Relaxed structures from a DFT study of a vacancy of Zn next to a vacancy of Zn in ZnSe (F-43m)

They can include metastable forms and reference structures, such as a clean host or a free molecule. Learned potentials proposed many of the starting structures, and made any amorphous part.

A periodic cell (Se128Zn126, charge -2), relaxed in r2SCAN:
254
Lattice="-11.3332 11.3332 11.3332 11.3332 -11.3332 11.3332 11.3332 11.3332 -11.3332" pbc="T T T"
Se 9.934 9.929 -9.899
Zn 11.344 8.5 -8.486
Se 9.933 7.087 -7.063
Se 15.576 7.082 -7.07
Zn 16.987 5.654 -5.655
Zn 8.48 8.5 -5.676
Zn 14.164 8.493 -5.651
Zn 11.322 11.334 -5.664
Zn 11.33 5.646 -5.64
Zn 8.467 14.16 -5.641
Se 7.079 7.081 -4.251
Se 9.903 9.918 -4.251
Se 12.748 7.08 -4.236
Se 7.061 12.737 -4.241
Zn 5.674 2.838 -2.837
Zn 8.494 5.64 -2.834
Zn 14.143 5.635 -2.811
Zn 5.665 8.499 -2.837
Zn 11.316 8.488 -2.83
Zn 8.501 11.34 -2.822
Zn 5.643 14.168 -2.825
Zn 2.84 17.001 -2.829
Se 4.252 1.425 -1.404
Se 7.083 4.242 -1.405
Se 12.741 4.219 -1.419
Se 18.395 4.229 -1.42
Se 1.421 4.263 -1.408
Se 4.254 7.084 -1.409
Se 9.906 7.072 -1.412
Se 15.577 7.08 -1.424
Se 7.081 9.916 -1.41
Se 12.742 9.918 -1.426
Se 4.235 12.734 -1.411
Se 1.419 15.575 -1.414
Se 7.05 15.572 -1.41
Zn 8.574 2.737 -0.093
Zn 0.014 0.009 0.009
Zn 2.849 2.847 0.005
Zn 19.817 2.831 0.006
Zn 11.325 5.619 -0.005
Zn 5.679 5.656 0.003
Zn 16.98 5.653 -0.003
Zn 2.837 8.503 -0.001
Zn 8.494 8.486 0.006
Zn 14.154 8.491 -0.007
Zn 0.003 11.322 0.016
Zn 5.661 11.329 0.01
Zn 2.827 14.156 0.013
Zn 0.011 16.996 0.008
Zn 14.084 2.759 0.068
Se 12.657 1.294 1.295
Se 4.253 -1.405 1.426
Se 1.425 1.433 1.434
Se 7.101 1.414 1.415
Se 18.397 1.41 1.411
Se 9.911 4.215 1.405
Se 15.575 4.233 1.4
Se -1.43 4.259 1.429
Se 4.247 4.265 1.445
Se 1.409 7.09 1.42
Se 7.074 7.082 1.439
Se 12.747 7.069 1.403
Se -1.415 9.914 1.439
Se 4.244 9.912 1.434
Se 9.931 9.914 1.4
Se 1.417 12.738 1.435
Se 7.081 12.75 1.417
Se -1.409 15.582 1.423
Se 4.237 15.582 1.422
Se 1.421 18.416 1.428
Zn 8.574 -0.094 2.737
Zn 11.398 2.736 2.737
Zn 5.674 -2.837 2.838
Zn 2.85 0.004 2.847
Zn 19.817 0.006 2.831
Zn 14.084 0.068 2.759
Zn -0.007 2.833 2.834
Zn 5.699 2.817 2.817
Zn 16.98 2.834 2.835
Zn 8.523 5.634 2.812
Zn 14.16 5.641 2.824
Zn 2.843 5.711 2.838
Zn 11.347 8.49 2.821
Zn 8.526 11.34 2.81
Zn 5.664 14.176 2.834
Zn 0.038 8.522 2.861
Zn 5.653 8.496 2.862
Zn -2.842 11.34 2.857
Zn 2.823 11.317 2.873
Zn -0.005 14.158 2.853
Zn -2.811 16.996 2.864
Zn 2.828 16.989 2.856
Se 7.083 -1.405 4.242
Se 12.741 -1.419 4.22
Se 18.395 -1.421 4.23
Se 9.911 1.404 4.215
Se 15.575 1.399 4.233
Se 12.739 4.222 4.222
Se 9.932 7.072 4.236
Se 15.569 7.075 4.242
Se 7.125 9.915 4.225
Se 1.421 -1.408 4.264
Se -1.43 1.428 4.259
Se 4.247 1.444 4.265
Se 1.417 4.281 4.281
Se 7.082 4.255 4.256
Se 18.409 4.253 4.253
Se 4.212 7.111 4.317
Se -1.475 7.152 4.252
Se 1.421 9.921 4.309
Se -1.427 12.758 4.253
Se 4.258 12.758 4.252
Se -4.252 15.587 4.255
Se 1.418 15.569 4.269
Zn -0.352 5.428 5.428
Zn 11.33 -5.641 5.647
Zn 8.494 -2.835 5.64
Zn 14.143 -2.811 5.635
Zn 11.325 -0.005 5.62
Zn 8.523 2.812 5.634
Zn 14.16 2.824 5.641
Zn 11.353 5.645 5.646
Zn 5.767 11.399 5.617
Zn 16.987 -5.656 5.654
Zn 5.679 0.002 5.656
Zn 16.98 -0.003 5.654
Zn 2.843 2.838 5.711
Zn -5.672 5.682 5.682
Zn 5.674 5.672 5.672
Zn 8.533 8.496 5.652
Zn -0.109 11.291 5.746
Zn -5.668 11.351 5.679
Zn 2.806 14.124 5.708
Zn -2.848 14.156 5.69
Zn -2.854 8.628 5.774
Zn 2.895 8.604 5.792
Se 9.933 -7.063 7.088
Se 15.576 -7.07 7.082
Se 7.079 -4.252 7.082
Se 12.748 -4.237 7.08
Se 4.254 -1.409 7.084
Se 9.906 -1.413 7.073
Se 15.577 -1.424 7.081
Se 1.409 1.419 7.09
Se 7.074 1.439 7.082
Se 12.747 1.403 7.069
Se 9.932 4.235 7.072
Se 15.569 4.241 7.075
Se 4.212 4.316 7.111
Se -4.267 7.087 7.088
Se 7.128 7.072 7.073
Se 12.751 7.078 7.078
Se -7.087 9.918 7.087
Se 9.932 9.921 7.084
Se 4.441 9.978 7.055
Se -4.264 12.75 7.093
Se 1.403 12.709 7.102
Se 7.126 12.788 7.096
Se -1.413 15.568 7.092
Se 4.239 15.569 7.092
Se -1.475 4.251 7.153
Se -1.389 9.866 7.155
Se 1.539 7.614 7.615
Zn 2.834 11.203 8.438
Zn 11.344 -8.487 8.5
Zn 8.48 -5.677 8.501
Zn 14.164 -5.651 8.494
Zn 5.665 -2.837 8.5
Zn 11.316 -2.83 8.489
Zn 2.837 -0.001 8.503
Zn 8.494 0.006 8.487
Zn 14.154 -0.008 8.491
Zn 11.347 2.82 8.491
Zn 0.038 2.861 8.522
Zn 5.653 2.862 8.496
Zn 8.533 5.652 8.496
Zn -5.637 8.528 8.528
Zn 5.753 8.508 8.508
Zn 11.35 8.501 8.501
Zn -8.485 11.345 8.505
Zn 8.525 11.348 8.504
Zn -2.736 11.352 8.5
Zn 5.615 14.12 8.519
Zn -2.854 5.774 8.628
Zn 2.895 5.791 8.604
Zn -0.078 14.075 8.57
Se 1.454 9.334 9.334
Se 9.934 -9.9 9.93
Se 9.903 -4.252 9.918
Se 7.081 -1.41 9.916
Se 12.742 -1.426 9.918
Se -1.415 1.439 9.914
Se 4.244 1.433 9.912
Se 9.931 1.4 9.915
Se 7.125 4.225 9.915
Se 1.421 4.309 9.922
Se -7.087 7.087 9.919
Se 9.932 7.084 9.921
Se -1.389 7.155 9.866
Se -9.909 9.924 9.924
Se -4.227 9.919 9.92
Se 7.129 9.94 9.94
Se 4.18 12.691 9.904
Se 4.441 7.055 9.979
Se -1.337 12.632 9.979
Zn 2.834 8.438 11.203
Zn 11.322 -5.664 11.335
Zn 8.501 -2.823 11.341
Zn 0.003 0.016 11.323
Zn 5.661 0.01 11.329
Zn 8.526 2.81 11.34
Zn -2.842 2.857 11.34
Zn 2.823 2.873 11.317
Zn -0.109 5.746 11.292
Zn -8.485 8.504 11.346
Zn 8.525 8.503 11.348
Zn -5.619 11.323 11.324
Zn 5.625 11.323 11.323
Zn 5.767 5.617 11.399
Zn -5.668 5.679 11.352
Zn -2.736 8.499 11.352
Se -1.337 9.979 12.632
Se 7.061 -4.242 12.737
Se 4.235 -1.411 12.734
Se 1.417 1.435 12.738
Se 1.403 7.102 12.709
Se 4.18 9.903 12.691
Se 7.081 1.417 12.75
Se -1.427 4.253 12.758
Se 4.258 4.252 12.759
Se -4.264 7.093 12.75
Se 7.126 7.096 12.789
Zn 2.806 5.708 14.124
Zn 5.615 8.519 14.12
Zn -0.078 8.569 14.075
Zn 8.467 -5.642 14.161
Zn 5.643 -2.825 14.168
Zn 2.827 0.013 14.156
Zn 5.664 2.834 14.176
Zn -0.005 2.853 14.159
Zn -2.848 5.69 14.156
Se 1.419 -1.415 15.576
Se 7.05 -1.41 15.572
Se -1.409 1.423 15.582
Se 4.237 1.422 15.582
Se -4.252 4.255 15.587
Se 1.418 4.269 15.57
Se -1.413 7.092 15.568
Se 4.239 7.092 15.569
Zn 2.84 -2.829 17.002
Zn 0.011 0.008 16.996
Zn -2.811 2.864 16.996
Zn 2.828 2.855 16.99
Se 1.421 1.427 18.416

A periodic cell (Se128Zn126, charge -2), relaxed in HSE06:
254
Lattice="-11.4021 11.4021 11.4021 11.4021 -11.4021 11.4021 11.4021 11.4021 -11.4021" pbc="T T T"
Se 9.994 9.973 -9.975
Zn 11.414 8.544 -8.546
Zn 8.587 11.407 -8.536
Se 15.666 7.121 -7.123
Se 7.172 9.98 -7.098
Zn 8.58 8.544 -5.676
Zn 14.248 8.539 -5.689
Se 7.127 7.126 -4.274
Se 12.829 7.108 -4.262
Se 9.994 9.979 -4.257
Se 7.12 12.829 -4.295
Zn 8.545 5.676 -2.855
Zn 5.699 8.555 -2.859
Zn 8.549 11.415 -2.854
Zn 5.714 14.262 -2.851
Zn 2.868 17.09 -2.854
Zn 14.244 5.663 -2.832
Zn 11.407 8.537 -2.837
Zn 2.858 11.399 -2.848
Se 12.835 4.217 -1.425
Se 1.429 4.285 -1.427
Se 7.097 4.285 -1.43
Se 4.264 7.141 -1.43
Se 9.982 7.103 -1.42
Se 15.675 7.111 -1.421
Se 7.127 9.977 -1.43
Se 12.823 9.976 -1.416
Se 4.281 12.826 -1.43
Se 1.432 15.665 -1.432
Se 4.279 18.519 -1.436
Zn 8.536 2.739 -0.124
Zn 14.324 2.725 -0.106
Zn 0.018 0 0
Zn 2.859 2.849 -0.004
Zn 0.015 5.715 0.01
Zn 5.682 5.699 -0.007
Zn 11.444 5.672 -0.018
Zn 17.093 5.676 0.006
Zn 8.555 8.543 -0.008
Zn 2.843 8.558 0.01
Zn -0.013 11.399 0.012
Zn 5.702 11.402 0.005
Zn 2.851 14.237 0.008
Zn 0.012 17.091 0.001
Se 12.971 0.874 0.875
Se 1.428 1.431 1.431
Se 7.107 1.42 1.42
Se 18.577 1.439 1.439
Se 15.643 4.212 1.399
Se -1.407 4.291 1.437
Se 4.265 4.284 1.432
Se 9.918 4.281 1.364
Se 1.425 7.14 1.44
Se 7.105 7.141 1.418
Se 12.823 7.125 1.42
Se -1.433 9.974 1.436
Se 4.271 9.985 1.429
Se 9.967 9.976 1.427
Se 1.425 12.815 1.43
Se 7.124 12.828 1.429
Se -1.407 15.659 1.421
Se 4.27 15.664 1.429
Se 1.431 18.518 1.427
Zn 8.536 -0.124 2.739
Zn 14.323 -0.107 2.725
Zn 2.859 -0.005 2.849
Zn 5.698 2.835 2.836
Zn 17.113 2.847 2.848
Zn 8.516 5.713 2.831
Zn 14.263 5.695 2.807
Zn 11.394 8.552 2.849
Zn 0.022 2.871 2.871
Zn -2.826 5.723 2.883
Zn 2.848 5.71 2.876
Zn -0.006 8.557 2.898
Zn 5.682 8.557 2.866
Zn -2.854 11.405 2.877
Zn 2.828 11.381 2.883
Zn 8.535 11.401 2.861
Zn -0.002 14.228 2.871
Zn 5.691 14.241 2.866
Zn -2.827 17.074 2.854
Zn 2.847 17.082 2.862
Zn 11.039 3.11 3.11
Se 12.835 -1.425 4.217
Se 15.643 1.398 4.212
Se 1.429 -1.428 4.285
Se 7.097 -1.43 4.285
Se -1.407 1.437 4.292
Se 4.265 1.432 4.284
Se 9.918 1.364 4.282
Se 1.419 4.3 4.3
Se 7.119 4.274 4.274
Se 12.828 4.256 4.256
Se 18.53 4.271 4.272
Se -1.43 7.139 4.309
Se 4.269 7.144 4.293
Se 9.965 7.118 4.269
Se 15.676 7.1 4.261
Se -4.278 9.968 4.281
Se 1.418 9.98 4.306
Se 7.107 9.982 4.297
Se -1.421 12.821 4.291
Se 4.266 12.819 4.293
Se 1.428 15.66 4.291
Se 7.126 15.674 4.273
Se -1.415 18.522 4.279
Zn 8.545 -2.855 5.676
Zn 14.244 -2.832 5.663
Zn 0.015 0.009 5.715
Zn 5.682 -0.008 5.699
Zn 11.444 -0.018 5.672
Zn 17.093 0.005 5.676
Zn 8.516 2.83 5.713
Zn 14.263 2.807 5.695
Zn -2.826 2.882 5.724
Zn 2.848 2.875 5.71
Zn -5.667 5.717 5.717
Zn 5.681 5.703 5.703
Zn 11.396 5.709 5.709
Zn 8.536 8.548 5.706
Zn -5.692 11.408 5.697
Zn 5.651 11.384 5.749
Zn -2.865 14.231 5.711
Zn 2.824 14.212 5.745
Zn -5.702 17.095 5.701
Zn -0.003 17.083 5.712
Zn 0.064 5.792 5.793
Zn 2.768 8.485 5.776
Zn -2.779 8.645 5.794
Zn -0.078 11.331 5.794
Se 15.666 -7.123 7.121
Se 7.127 -4.275 7.126
Se 12.829 -4.262 7.109
Se 4.264 -1.431 7.141
Se 9.982 -1.42 7.103
Se 15.675 -1.421 7.111
Se 1.425 1.439 7.14
Se 7.105 1.417 7.142
Se 12.823 1.419 7.126
Se -1.43 4.308 7.139
Se 4.269 4.292 7.144
Se 9.965 4.269 7.118
Se 15.676 4.26 7.1
Se -4.259 7.128 7.128
Se 7.107 7.136 7.136
Se 12.838 7.115 7.115
Se 9.995 9.966 7.112
Se -4.291 12.822 7.125
Se 7.17 12.816 7.091
Se -1.433 15.674 7.12
Se 4.285 15.677 7.12
Se 1.338 7.237 7.237
Se -1.355 9.918 7.235
Se 4.208 9.992 7.187
Se 1.413 12.81 7.169
Zn 11.414 -8.546 8.544
Zn 8.58 -5.676 8.545
Zn 14.248 -5.689 8.539
Zn 11.407 -2.838 8.537
Zn 8.555 -0.009 8.543
Zn 8.536 5.706 8.548
Zn 2.768 5.776 8.485
Zn 11.416 8.546 8.546
Zn -8.536 11.398 8.539
Zn -2.753 11.403 8.534
Zn 8.578 11.4 8.54
Zn -5.701 14.242 8.535
Zn 5.807 14.309 8.486
Zn 5.699 -2.86 8.556
Zn 2.843 0.01 8.558
Zn 11.394 2.848 8.552
Zn -0.006 2.898 8.557
Zn 5.682 2.866 8.557
Zn -2.779 5.793 8.645
Zn -5.653 8.561 8.562
Zn 5.66 8.567 8.567
Zn -0.105 14.173 8.598
Zn 2.864 11.479 8.68
Se -1.355 7.235 9.919
Se 4.477 12.861 9.917
Se 9.994 -9.976 9.974
Se 7.172 -7.098 9.981
Se 9.994 -4.258 9.979
Se 7.127 -1.43 9.977
Se 12.823 -1.416 9.976
Se -1.433 1.436 9.975
Se 4.271 1.429 9.985
Se 9.967 1.427 9.976
Se -4.278 4.28 9.969
Se 1.418 4.305 9.98
Se 7.107 4.297 9.982
Se 9.995 7.111 9.967
Se 4.208 7.187 9.993
Se -9.968 9.971 9.971
Se -4.255 9.974 9.974
Se 7.174 9.957 9.957
Se -7.131 12.824 9.974
Se -1.397 12.756 10.027
Se 1.49 10.577 10.578
Zn -0.078 5.793 11.332
Zn 8.587 -8.536 11.408
Zn 8.549 -2.854 11.415
Zn 2.858 -2.849 11.399
Zn -0.013 0.012 11.399
Zn 5.702 0.005 11.402
Zn -2.854 2.876 11.406
Zn 2.828 2.883 11.381
Zn 8.535 2.861 11.402
Zn -5.692 5.696 11.408
Zn 5.652 5.749 11.384
Zn -8.536 8.538 11.398
Zn -2.753 8.534 11.404
Zn 8.578 8.539 11.401
Zn -5.674 11.373 11.373
Zn 5.792 11.398 11.398
Zn 2.864 8.68 11.479
Se 7.12 -4.295 12.829
Se 4.281 -1.431 12.826
Se 1.425 1.43 12.816
Se 7.124 1.429 12.829
Se -1.421 4.29 12.821
Se 4.266 4.292 12.819
Se -4.291 7.125 12.822
Se 7.17 7.09 12.817
Se 1.413 7.168 12.81
Se -7.131 9.973 12.824
Se -1.397 10.027 12.756
Se 4.477 9.917 12.861
Zn 2.851 0.008 14.238
Zn -0.002 2.871 14.228
Zn 5.691 2.865 14.242
Zn -2.865 5.711 14.231
Zn 2.824 5.744 14.212
Zn -5.701 8.534 14.243
Zn -0.105 8.598 14.173
Zn 5.714 -2.851 14.262
Zn 5.807 8.485 14.309
Se 1.432 -1.433 15.665
Se -1.407 1.421 15.66
Se 4.27 1.429 15.664
Se 1.428 4.29 15.66
Se 7.126 4.273 15.675
Se -1.433 7.12 15.674
Se 4.285 7.119 15.678
Zn 2.868 -2.854 17.091
Zn 0.012 0 17.091
Zn -2.827 2.854 17.075
Zn 2.847 2.862 17.082
Zn -5.702 5.701 17.095
Zn -0.003 5.711 17.083
Se 4.28 -1.436 18.519
Se 1.431 1.427 18.518
Se -1.415 4.279 18.522

A periodic cell (Se128Zn126, charge -3, net moment 1 μB), relaxed in HSE06:
254
Lattice="-11.4021 11.4021 11.4021 11.4021 -11.4021 11.4021 11.4021 11.4021 -11.4021" pbc="T T T"
Se 9.977 9.98 -9.976
Zn 11.404 8.553 -8.551
Zn 8.549 11.413 -8.547
Se 9.977 7.128 -7.128
Se 15.672 7.124 -7.121
Zn 14.25 8.546 -5.695
Zn 8.548 8.554 -5.703
Se 7.124 7.127 -4.278
Se 12.827 7.121 -4.271
Se 9.977 9.979 -4.275
Se 7.132 12.834 -4.276
Se 4.278 15.68 -4.279
Zn 8.549 5.679 -2.855
Zn 5.697 8.553 -2.854
Zn 17.083 2.835 -2.837
Zn 14.234 5.672 -2.829
Zn 11.397 8.542 -2.847
Zn 8.554 11.414 -2.846
Zn 5.708 14.264 -2.845
Zn 2.865 17.108 -2.848
Se 4.284 1.423 -1.422
Se 15.666 1.427 -1.42
Se 1.426 4.277 -1.422
Se 7.123 4.273 -1.424
Se 12.825 4.25 -1.426
Se 18.527 4.273 -1.424
Se 4.273 7.129 -1.423
Se 9.977 7.116 -1.425
Se 15.676 7.122 -1.425
Se 7.127 9.977 -1.425
Se 12.824 9.977 -1.425
Se 4.273 12.825 -1.427
Se 1.426 15.676 -1.428
Zn 8.618 2.766 -0.095
Zn 0.007 0.003 0.004
Zn 17.075 0 0
Zn 2.865 2.845 -0.002
Zn 0.003 5.705 0.011
Zn 5.708 5.689 -0.005
Zn 11.403 5.656 -0.003
Zn 17.102 5.698 0.012
Zn 2.846 8.549 0.008
Zn 8.554 8.54 -0.004
Zn 14.248 8.543 0.002
Zn -0.005 11.399 0.01
Zn 5.697 11.401 0.004
Zn 2.848 14.247 0.006
Zn 0.002 17.103 -0.001
Zn 14.195 2.793 0.072
Se 12.769 1.312 1.313
Se 4.284 -1.423 1.423
Se 15.666 -1.42 1.427
Se 1.425 1.432 1.432
Se 7.149 1.418 1.418
Se 18.524 1.427 1.427
Se 9.979 4.242 1.411
Se -1.426 4.282 1.434
Se 4.278 4.273 1.429
Se 15.681 4.275 1.424
Se 1.424 7.129 1.436
Se 7.132 7.119 1.426
Se 12.826 7.116 1.423
Se -1.425 9.977 1.436
Se 4.274 9.976 1.43
Se 9.977 9.975 1.424
Se 1.424 12.823 1.431
Se 7.124 12.826 1.427
Se -1.425 15.68 1.423
Se 4.27 15.673 1.428
Se 1.428 18.529 1.425
Zn 17.083 -2.837 2.835
Zn 8.618 -0.096 2.766
Zn 2.865 -0.002 2.846
Zn 14.195 0.072 2.793
Zn 5.73 2.825 2.825
Zn 11.47 2.752 2.752
Zn 8.574 5.664 2.826
Zn 11.406 8.541 2.846
Zn 0.011 2.871 2.871
Zn 17.1 2.862 2.862
Zn -2.828 5.726 2.887
Zn 2.854 5.695 2.866
Zn 14.256 5.686 2.857
Zn 5.7 8.54 2.853
Zn 0.001 8.555 2.895
Zn -2.853 11.407 2.873
Zn 2.832 11.381 2.879
Zn 8.548 11.4 2.852
Zn -0.01 14.244 2.864
Zn 5.692 14.247 2.86
Zn 2.848 17.095 2.859
Se 9.979 1.411 4.242
Se 1.426 -1.422 4.278
Se 7.123 -1.424 4.274
Se 12.825 -1.426 4.251
Se 18.527 -1.424 4.274
Se -1.426 1.434 4.282
Se 4.278 1.429 4.274
Se 15.681 1.424 4.275
Se -4.27 4.283 4.283
Se 1.415 4.299 4.3
Se 7.132 4.268 4.269
Se 12.818 4.253 4.253
Se -1.423 7.14 4.31
Se 4.279 7.128 4.277
Se 9.976 7.117 4.27
Se -4.279 9.976 4.278
Se 1.423 9.978 4.301
Se 7.125 9.975 4.278
Se -1.425 12.831 4.279
Se 4.27 12.824 4.282
Se 1.424 15.672 4.281
Se 7.121 15.674 4.28
Zn 8.549 -2.856 5.679
Zn 14.234 -2.83 5.673
Zn 0.003 0.01 5.705
Zn 5.708 -0.006 5.689
Zn 11.403 -0.004 5.657
Zn 17.102 0.012 5.699
Zn 8.575 2.825 5.665
Zn -2.828 2.887 5.726
Zn 2.854 2.865 5.695
Zn 14.256 2.856 5.687
Zn -5.672 5.727 5.727
Zn 5.698 5.69 5.69
Zn 11.413 5.681 5.682
Zn 8.549 8.541 5.697
Zn -5.687 11.411 5.706
Zn 5.681 11.389 5.716
Zn -2.86 14.241 5.712
Zn 2.82 14.219 5.734
Zn 8.545 14.251 5.703
Zn -0.01 17.09 5.71
Zn 5.692 17.094 5.707
Zn 0.067 5.801 5.801
Zn 2.794 8.48 5.758
Zn -2.786 8.647 5.785
Zn -0.076 11.346 5.783
Se 9.977 -7.128 7.129
Se 15.672 -7.121 7.124
Se 7.124 -4.278 7.128
Se 12.827 -4.272 7.121
Se 4.273 -1.423 7.129
Se 9.977 -1.426 7.116
Se 15.676 -1.425 7.122
Se 1.424 1.436 7.129
Se 7.132 1.425 7.12
Se 12.826 1.423 7.116
Se -1.423 4.309 7.141
Se 4.279 4.277 7.128
Se 9.976 4.27 7.118
Se -4.254 7.134 7.134
Se 7.123 7.124 7.124
Se 12.827 7.12 7.12
Se -7.118 9.974 7.129
Se 4.265 9.972 7.124
Se 9.977 9.974 7.126
Se -4.282 12.827 7.127
Se 1.415 12.812 7.141
Se 7.124 12.825 7.129
Se -1.425 15.674 7.123
Se 4.27 15.672 7.129
Se 1.368 7.241 7.241
Se -1.36 9.925 7.213
Zn 14.25 -5.695 8.546
Zn 11.397 -2.848 8.542
Zn 2.846 0.008 8.549
Zn 8.554 -0.004 8.54
Zn 14.248 0.002 8.544
Zn 11.406 2.846 8.541
Zn 5.7 2.853 8.54
Zn 8.549 5.697 8.541
Zn 2.794 5.758 8.481
Zn 11.409 8.549 8.549
Zn -2.734 11.413 8.54
Zn -5.687 14.248 8.542
Zn 11.404 -8.551 8.553
Zn 8.548 -5.703 8.554
Zn 5.697 -2.854 8.553
Zn 0.001 2.895 8.555
Zn -2.786 5.785 8.647
Zn -5.644 8.569 8.57
Zn 5.673 8.551 8.552
Zn 2.807 11.345 8.608
Zn -8.532 11.402 8.552
Zn 8.544 11.399 8.555
Zn -0.076 14.17 8.608
Se -1.36 7.213 9.925
Se 9.977 -9.976 9.98
Se 9.977 -4.275 9.979
Se 7.127 -1.425 9.977
Se 12.824 -1.426 9.977
Se -1.425 1.436 9.977
Se 4.274 1.429 9.976
Se 9.977 1.424 9.975
Se -4.279 4.278 9.976
Se 1.423 4.301 9.978
Se 7.125 4.278 9.976
Se -7.118 7.129 9.974
Se 4.265 7.124 9.972
Se 9.977 7.126 9.974
Se -9.973 9.977 9.977
Se -4.239 9.977 9.977
Se 1.343 9.97 9.971
Se 7.122 9.977 9.977
Se -1.359 12.74 10.028
Zn -0.076 5.783 11.346
Zn 2.807 8.608 11.345
Zn 8.549 -8.548 11.413
Zn 8.554 -2.847 11.414
Zn -0.005 0.009 11.399
Zn 5.697 0.004 11.401
Zn -2.853 2.873 11.407
Zn 2.832 2.879 11.381
Zn 8.548 2.852 11.4
Zn -5.687 5.705 11.412
Zn 5.681 5.716 11.389
Zn -2.733 8.54 11.413
Zn -8.532 8.551 11.403
Zn 8.544 8.555 11.399
Zn -5.643 11.384 11.384
Se -1.359 10.028 12.74
Se 7.132 -4.276 12.834
Se 4.273 -1.428 12.825
Se 1.424 1.431 12.823
Se 7.124 1.427 12.826
Se -1.425 4.279 12.831
Se 4.27 4.282 12.825
Se -4.282 7.127 12.827
Se 1.415 7.141 12.813
Se 7.124 7.129 12.825
Zn 2.848 0.005 14.247
Zn -0.009 2.863 14.244
Zn 5.692 2.86 14.247
Zn -2.86 5.712 14.242
Zn 2.82 5.734 14.22
Zn -5.687 8.542 14.248
Zn -0.076 8.607 14.171
Zn 5.708 -2.845 14.264
Zn 8.545 5.703 14.251
Se 4.278 -4.279 15.68
Se 1.426 -1.428 15.676
Se -1.425 1.423 15.68
Se 4.27 1.427 15.673
Se 1.424 4.281 15.673
Se 7.121 4.28 15.674
Se -1.425 7.122 15.675
Se 4.27 7.129 15.672
Zn 2.865 -2.848 17.108
Zn 0.002 -0.002 17.103
Zn 2.848 2.859 17.095
Zn -0.009 5.709 17.09
Zn 5.692 5.707 17.094
Se 1.428 1.425 18.529
